According to DD-PBE0 on HSE06 geometries, a cobalt dopant on a silicon site in beta-SiC (3C polytype, charge -2, spin 3/2, about Td symmetry, nucleus: C with 3 Si at 1.82 Å and 1 Co at 2.02 Å, 2.02 Å from the atom with the most spin, mean of 4 alike) has a carbon-13 contact hyperfine coupling of -1.44 MHz, a ¹³C anisotropic hyperfine parameter b (A∥ = a + 2b) of 2.25 MHz and a ∫(ρ↑ − ρ↓) dV over the atom's Voronoi cell of 0.067 electrons.
At the r2SCAN on HSE06 geometries level, Be on C's site next to interstitial C in C [Fd-3m] (charge -1, spin 1/2, about C1 symmetry, nucleus: C with 4 C at 1.48 to 1.56 Å, 2.05 Å from the atom with the most spin) (remark: this charge is never the stable one; in a test radical the isotropic part was over 25% off the all-electron value) shows a carbon-13 contact hyperfine coupling of 52.7 MHz and a ¹³C anisotropic hyperfine parameter b (A∥ = a + 2b) of 3.54 MHz.